Computed values

Compound, Symmetry, Theory, Harmonic mean of the directional hole effective masses [mₑ], Modulus of rigidity (Hill average) [GPa], Young's modulus (Voigt–Reuss–Hill average) [GPa], Maximum zone-centre vibrational frequency of the computational cell [cm-1], Mixing energy relative to Mg2Si and Mg2Ge in the Fm-3m structure [meV atom⁻¹], Poisson's ratio from the Hill-averaged bulk and shear moduli
cubic Mg8SiGe3, "Pm-3m, no. 221", DFT (r2SCAN), 0.213, 49.90, 116.0, 341.4, -0.003, 0.162